First-principles data

With HSE06 hybrid DFT, we obtain for substitutional Al on the Ga site (next to 1 Ga, 1 S and 2 Te) in a sheet of Ga3TeSeS (16.7% Al) (remark: doubtful) an electron affinity of 3.45 eV.
Calculations on the (100) surface of BaRuIrGe2 (space group I-4m2) (8.5 Å film) with vdW-DF2 yield an electron affinity of 3.56 eV.
Calculations on the Li3SbNi2O6(010) surface (space group C2/m) (8.9 Å film) with r2SCAN+rVV10 yield an electron affinity of 3.53 eV.
Calculations on the InAl2N3(010) surface (space group Cc) (4.9 Å film) with r2SCAN meta-GGA yield an electron affinity of 3.82 eV.
Calculations on the (001) surface of Pb3SeTe2 (space group Immm) (20.1 Å film) with DFT (PBEsol) yield an electron affinity of 4.47 eV.
With PBE0@PBE, we obtain for the KHgS(001) surface (space group C2/m) (7.1 Å film) an electron affinity of 1.43 eV.
With PBEsol+D3(BJ), we obtain for the In3Se2S2(110) surface (space group C2/m) (14.8 Å film) an electron affinity of 5.04 eV.
With DFT-LDA, we obtain for the Cs2K2HgSb2(11-20) surface (space group R-3m) (9.1 Å film) an electron affinity of 1.95 eV.
With r2SCAN+D3(BJ), we obtain for a two-dimensional (2D) nanosheet of Hf2TiS5Se (space group Cm) (2 layers) an electron affinity of 5.56 eV.
Calculations on the ordered HgSn0.5Si0.5As2(100) surface (space group I-4) (6.0 Å film) with HSE06 hybrid DFT yield an electron affinity of 3.78 eV.
Calculations on the ordered In0.6Ga0.4As0.8Sb0.2(010) surface (space group Cm) (4.2 Å film) with HISS yield an electron affinity of 3.41 eV.
Calculations on the BaAsF(010) surface (space group C2/m) (6.7 Å film) with DFT (PBEsol) yield an electron affinity of 2.36 eV.